Simulation summary

We ran r²SCAN+SOC on cubic perovskite BaSnO3 and found that its 900 K thermoelectric power (TEP) without doping is -684 uV/K.
We ran r2SCAN on ErTaO4 (C2/c) (at 300 K) and found that its lattice thermal conductivity along the a axis within a single 100 nm grain is 5.2 W/m·K, its b-axis κ_ph within one 100 nm crystallite is 3.1 W/m·K and its intragrain lattice thermal conductivity along c for a grain size of 100 nm is 5.0 W/m·K.
When K3V(O2)4 (I-42m) is calculated with r2SCAN, the electron Fröhlich coupling constant is 11.8, the Frohlich coupling strength for holes is 12.7 and the effective longitudinal optical phonon frequency is 29 meV.
When CB electrons in Dy2O2(SO4) (C2/c) is calculated with r²SCAN+SOC, the thermoelectric power (TEP) at 300 K with doping of 1e+18 per cubic centimetre is -518 uV/K, the thermoelectric power (TEP) at 300 K with doping of 1e+19 per cubic centimetre is -322 uV/K, the thermoelectric power (TEP) at 300 K with doping of 1e+20 per cubic centimetre is -145 uV/K and the thermoelectric power (TEP) at 300 K with doping of 1e+21 per cubic centimetre is -35 uV/K.